Computed values

Calculations on an F atom (bonded to 2 Hf of the surface) of reacted F2 (split into 2 × F (on Hf)) on clean (1̄11) face of HfO₂ in the monoclinic phase (coverage 0.76 per nm²) with r2SCAN+rVV10 (remark: other products may be lower) yield a shortest bond length F-Hf (to the surface) of 2.05 Å, a longest bond length F-Hf (to the surface) of 2.46 Å and a height above the adsorbate-free surface's top heavy atom of 0.2 Å.